First-principles data

Ir8Li3ZnGe4 [I4/mmm]
functional: optB88-vdW
theoretical energy gap: 0.00 eV

Ag2HgSiSeTe3 [Cm]
functional: revPBE0
theoretical energy gap: 1.46 eV

CsNa2SbSe4 [I-42m]
functional: DFT-HSE06
theoretical energy gap: 2.73 eV

PdAg3Au3In5 [P3m1], on the lattice of PdNi3Au3In5
functional: DFT-HSE06
theoretical energy gap: 0.00 eV

2H-YCuO₂, +1.2% biaxial strain in the (10-10) plane
functional: DD-RSH-CAM
theoretical energy gap: 4.90 eV
measured: unstrained YCuO2 (phase not stated): optical gap = 3.5 eV

Mg₈SeTe₇ [Fmm2]
functional: DD-RSH-CAM
theoretical energy gap: 3.52 eV

AgGaOS [P2₁/c]
functional: HSE03
theoretical energy gap: 1.58 eV

KCaSbBr₂Cl₄ [C2]
functional: DFT-HSE06
theoretical energy gap: 4.17 eV

Sr2RhCdN [P4/mmm]
functional: HSEsol
theoretical energy gap: 0.00 eV

YMnCuSb2 [I-4m2]
functional: DFT-HSE06
remark: not the ground state
theoretical energy gap: 0.00 eV

RaNiCl6 [R-3m]
functional: DFT (LDA)
theoretical energy gap: 0.00 eV

La₄InSnGe₄ [P4/m]
functional: DFT-HSE06
theoretical energy gap: 0.00 eV